Within r²SCAN+rVV10, Mn incorporated on the Cd sublattice in wurtzite CdS (P6<sub>3</sub>mc) is found to have a QTAIM charge of the Mn atom with the defect in the +1 charge state of 1.30 e and a QTAIM charge of the Mn atom with the defect in the 0 charge state of 1.24 e.